First-principles data

Compound & Space group & Case & Theory & Calculated electronic band gap of the surface [eV] \\
\hline
Ca$_{5}$Sb$_{2}$As$_{2}$ & Cmce, #64 & (001) surface plane, top layer 2 Ca, then Sb & r2SCAN+rVV10 & 0.44 \\
Mg2Al4Si5O18 & Cccm & (111) surface, ending in half a plane of O over O and Mg & r2SCAN & 3.83 \\
ZnTeF6 & R-3 & (11-20) surface, ending in 2 F over F & r2SCAN & 3.91 \\
BaAuScTe$_{3}$ & P2$_{1}$/m, #11 & (100) surface plane, top layer Au, then Te & r2SCAN+rVV10 & 0.31 \\
Na$_{3}$GaB$_{4}$O$_{9}$ & P2$_{1}$/m, #11 & (100) surface plane, top layer Na, then 2 O & r2SCAN & 4.77 \\
AgCu$_{2}$PS$_{4}$ & I$\bar{4}$2m, #121 & (101) surface plane, top layer half a layer of Ag, then S & r2SCAN & 1.63 \\
Cu$_{2}$V$_{2}$O$_{7}$ & P$\bar{1}$, #2 & (001) surface plane, top layer Cu, then O & r2SCAN & 0.72 \\
CuMnO2 & C2/m & (100) surface, ending in O over CuMn & r2SCAN+U & 0.75 \\
KCrP$_{2}$S$_{7}$ & C2, #5 & (001) surface plane, top layer half a layer of K, then S & r2SCAN & 2.13 \\
Cs2PSe5 & P-1 & (101) surface, ending in Cs over 3 Se & r2SCAN+rVV10 & 1.72 \\
Hf$_{3}$O$_{3}$N$_{2}$ & Cmcm, #63 & (010) surface plane, top layer 2 O, then 2 Hf & r2SCAN & 3.42 \\
MgCoP$_{4}$O$_{12}$ & C2/c, #15 & (100) surface plane, top layer O (out of PO), then half a layer of Co, O, P (out of PO) and O & r2SCAN+U & 3.24 \\
K2H7P3O9 & P-1 & (101) surface, ending in HO (out of HO3) over half a plane of H, PO, H, 2 O, half a plane of H, 2 O (out of HO3) and K & r2SCAN & 6.44 \\
BiCuPdS$_{3}$ & P2$_{1}$2$_{1}$2$_{1}$, #19 & (010) surface plane, top layer BiCuPdS$_{3}$, then BiCuPdS$_{3}$, pattern: 2 of 2 that end so & r2SCAN & 0.43 \\
HfGe2F8 & C2/m & (201) surface, ending in Ge over 2 F and F & r2SCAN+rVV10 & 5.05 \\
ordered Mg$_{0.4}$Cd$_{0.6}$Se & I$\bar{4}$m2, #119 & (001) surface plane, top layer half a layer of Cd, then Se, Mg, Se, Cd, Se and Cd & r2SCAN+rVV10 & 1.78 \\